transition-state theory on ωB97M-V//r²SCAN+rVV10 predicts that bis(cyclopentadienyl)ruthenium adsorbed on a full inhibitor layer of trimethoxy(propyl)silane (bound by Si(nPr)(OMe)3 + H* → SiC5H13O2* + CH4O; 2.8 per nm²) on amorphous SiO2 with 4.1 OH per nm² (1.45 nm² cell) (remark: not checked against measurements; one patch of a glass that a learned potential made; the slab has a lower form; with estimated vibrations) has a Arrhenius activation energy of molecular desorption (250 °C) of 0.46 eV, a log10 of the rate constant of molecular desorption in s⁻¹ (150 °C) of 10.8, a log10 of the rate constant of molecular desorption in s⁻¹ (250 °C) of 11.9 and a log10 of the rate constant of molecular desorption in s⁻¹ (350 °C) of 12.6.